Calculated properties

| formula | space group | case | theory | result |
|---|---|---|---|---|
| θ-TaN | P$\bar{6}$m2 | isolated Zr solute atom | DFT (r2SCAN) | heat of solution of Zr -1.73 eV; heat of solution of Zr at saturation 1.09 eV; change of volume by one atom of Zr 3.0 Å³ |
| AgCuCdSiTe$_{4}$(101) slab | I$\bar{4}$ | - | r²SCAN+rVV10 | surface energy 0.49 J/m² |
| Bi$_{8}$MnAl$_{7}$(BO$_{3}$)$_{16}$ | C2 | - | hybrid DFT (HSE06) | calculated band gap 3.82 eV |
| MgV2O6 | C2/m | Ti on V's site | r²SCAN, against HSE06's band edges | defect's donor level, below the conduction-band bottom 2.90 eV; defect's acceptor level, above the valence-band top 1.46 eV; defect's deepest level, from the nearer band edge 1.46 eV; peak of the defect's emission 1.85 eV; defect's classical barrier to capture 0.95 eV |